Task: estimate the r²SCAN+rVV10 result for a short-circuited Pt(111)/wurtzite Al0.67Sc0.33N(0001)/Pt(111) capacitor (8 cation planes thick, ordered alloy with zigzag chains of the rarer cation, fcc Pt strained to fit the film, abrupt single-domain model, polarized from bottom to top, with one added H atom in the bottom electrode, one per 55 Å², neutral cell, planes counted from the interface that the polarization points away from) (remark: not checked against measurements).
Answer: ΔE_band relative to E_F at cation plane no. 7 (defective − defect-free) 0.00 eV and ΔE_band relative to E_F at cation plane no. 8 (defective − defect-free) 0.00 eV

Q: What does r²SCAN+rVV10 give for a shorted capacitor of polar (Pca21) Hf0.5Zr0.5O2 (001) between Ta-ended TaC(111) electrodes (8 cation planes thick, ordered alloy, rock-salt TaC strained to fit the film, abrupt single-domain model, polarization counted from cubic fluorite, polarized from bottom to top, with one O moved from the film's outermost layer into the electrode at the top interface, one per 79 Å², neutral cell, planes counted from the interface that the polarization points away from) (remark: not checked against measurements; an electrode reconstructed; the defect may be spread over several sites)?
A: The ΔE_band relative to E_F at cation plane no. 7 (defective − defect-free) is -0.18 eV and the ΔE_band relative to E_F at cation plane no. 8 (defective − defect-free) is -0.07 eV.